First-principles data

We ran PBEsol on HSE06 geometries on a Hf interstitial (Hf_{i}) in diamond cubic silicon (space group #227) (charge +1, spin 3/2, about Td symmetry, nucleus: Si with 4 Si at 2.32 to 2.35 Å, 4.84 Å from the atom with the most spin, mean of 4 alike) and found that its net spin on the atom (in its Voronoi cell) is 0.020 electrons.